- monoclinic Mn6S3SeTe2 (Cm), using the Zn6S3SeTe2 cell parameters: GGA-PBEsol (remark: doubtful: the cells may differ in a second way, such as a distortion that only some of them made, so their differences needn't come from the stated change) density of states within about 0.4 eV of the Fermi level 0.722 states/eV per atom, spin polarisation near the Fermi level -23.79 %, largest spin moment on one atom 3.869 μB
- tetragonal PbHgSe2 (P4/mmm): r2SCAN+rVV10 density of states within about 0.2 eV of the Fermi level 0.281 states/eV per atom
- monoclinic Sr2Ru2CP2 (C2/m), using the Sr2Fe2CP2 cell parameters: GGA-PBEsol density of states within about 0.2 eV of the Fermi level 0.461 states/eV per atom
- tetragonal ScCdIn2 (P4/mmm): r²SCAN density 7.302 g/cm³, mean distance to the nearest neighbour 3.132 Å, lattice constant a 4.486 Å, lattice constant c 4.373 Å, mean distance from the Cd site to its 12 nearest neighbours 3.146 Å
- tetragonal Sr2Pd4As3Pb (P-4m2), (110)-plane biaxial strain: -1.5%: MS-B86bl (remark: doubtful) energy relative to the unstrained cell 3.319 meV/atom
- trigonal CuPdAu7 (P-31c): r²SCAN density of states within about 0.4 eV of the Fermi level 0.314 states/eV per atom
- monoclinic C8H2Br4O4 (C2/m): vdW-DF2 calculated smallest direct gap 3.101 eV
- rhombohedral MoSbF6 (R-3): LDA largest spin moment on one atom 2.350 μB